{"formula": "Sn substituting for Ge in plane 1 at the interface of amorphous Ti0.62(Si,Ge)0.38 on Si0.5Ge0.5 (site 3, with 3 Ti, 1 Ge and 2 Si neighbors, sample 3)", "xc": "PET-MAD (a learned potential, unrelaxed)", "segregation energy relative to the bulk [eV]": -0.0513}
{"formula": "substitutional P on Si site 5 (1 Ti and 4 Si neighbours) in plane 1 of the a-Ti0.50Si0.50/Si contact (wide sample 6)", "xc": "HSE06+SOC", "segregation energy relative to the bulk [eV]": -0.575, "electron Schottky barrier shift ΔφBn [eV]": -0.0637}
{"formula": "a-Ti0.50Si0.50/Si (contact sample 1, dopant: B_Si, plane 2, site 1, NN: 4 Si)", "xc": "PET-MAD (a learned potential, unrelaxed)", "segregation energy relative to the bulk [eV]": -0.0626}
{"formula": "Sb substituting for Si in plane 4 (site 6, 4 Si neighbors) at the a-Ti0.50Si0.50/Si interface, wide sample 6", "xc": "r2SCAN (VASP, unrelaxed)", "segregation energy relative to the bulk [eV]": -0.444, "electron Schottky barrier shift ΔφBn [eV]": -0.426}
{"formula": "a-Ti0.50Si0.50/Si (contact sample 3, dopant: As_Si, plane 4, site 1, NN: 4 Si)", "xc": "HSE06+SOC", "segregation energy relative to the bulk [eV]": -0.153, "electron Schottky barrier shift ΔφBn [eV]": -0.391}
{"formula": "Sb_Si in the film at the a-Ti0.50(Si,Ge)0.50/Si0.5Ge0.5 interface (sample 12, site 6, neighbors: 4 Ti, 1 Ge, 1 Si)", "xc": "HSE06+SOC", "segregation energy relative to the bulk [eV]": -0.786, "electron Schottky barrier shift ΔφBn [eV]": -0.0196}
{"formula": "a-Ni0.50Si0.50/Si (contact sample 1, dopant: B_Si, plane 4, site 1, NN: 4 Si)", "xc": "r2SCAN (VASP, relaxed)", "segregation energy relative to the bulk [eV]": -0.424, "electron Schottky barrier shift ΔφBn [eV]": 0.598, "ΔV on dopant incorporation [Å³]": -10.2}
{"formula": "As for Ge in the film (site 5, with 5 Ti, 1 Ge and 1 Si as neighbours) at a contact of amorphous Ti0.33(Si,Ge)0.67 on Si0.5Ge0.5, sample 2", "xc": "PET-MAD (a learned potential, unrelaxed)", "segregation energy relative to the bulk [eV]": -0.584}
{"formula": "P for Si in plane 2 (site 1, with 1 Ge and 3 Si as neighbours) at a contact of amorphous Ti0.50(Si,Ge)0.50 on Si0.5Ge0.5, sample 1", "xc": "PET-MAD (a learned potential, unrelaxed)", "segregation energy relative to the bulk [eV]": -0.244}
{"formula": "Al for Si in plane 3 (site 1, with 4 Si as neighbours) at a contact of amorphous Ti0.50Si0.50 on Si, sample 14", "xc": "HSE06 (VASP, unrelaxed)", "segregation energy relative to the bulk [eV]": -1.49, "electron Schottky barrier shift ΔφBn [eV]": 0.432}
{"formula": "In substituting for Si in plane 1 (site 1, 4 Si neighbors) at the a-Ti0.50Si0.50/Si interface, wide sample 7", "xc": "r2SCAN (VASP, unrelaxed, spin orbit: False)", "segregation energy relative to the bulk [eV]": -1.06, "electron Schottky barrier shift ΔφBn [eV]": 0.0677}
{"formula": "substitutional In on Si site 2 (1 Ti, 2 Ge and 2 Si neighbors) in plane 1 of the amorphous Ti0.33(Si,Ge)0.67/Si0.5Ge0.5 interface (sample 2)", "xc": "PET-MAD (a learned potential, unrelaxed)", "segregation energy relative to the bulk [eV]": -0.158}
{"formula": "substitutional B on Si site 3 (2 Ti, 2 Ge and 2 Si neighbors) in plane 1 of the amorphous Ti0.33(Si,Ge)0.67/Si0.5Ge0.5 interface (sample 4)", "xc": "HSE06+SOC", "segregation energy relative to the bulk [eV]": -0.595, "electron Schottky barrier shift ΔφBn [eV]": 0.0978}
{"formula": "Se for Ge in plane 2 (site 4, with 2 Ti, 2 Ge and 1 Si as neighbours) at a contact of amorphous Ti0.50(Si,Ge)0.50 on Si0.5Ge0.5, sample 10", "xc": "r2SCAN (VASP, relaxed)", "segregation energy relative to the bulk [eV]": -2.01, "electron Schottky barrier shift ΔφBn [eV]": 0.0111, "ΔV on dopant incorporation [Å³]": -6.11}
{"formula": "S-for-Si substitution in layer 2 of a-Ti0.50Si0.50/Si interface sample 11 (site 1, NN: 1 Ti + 4 Si)", "xc": "r2SCAN (our DFT code, unrelaxed)", "segregation energy relative to the bulk [eV]": -0.828, "electron Schottky barrier shift ΔφBn [eV]": -0.113}
{"formula": "Ga for Si in the film (site 13, with 6 Ti and 1 Si as neighbours) at a contact of amorphous Ti0.50Si0.50 on Si, sample 8", "xc": "HSE06+SOC", "segregation energy relative to the bulk [eV]": -0.892, "electron Schottky barrier shift ΔφBn [eV]": 0.0462}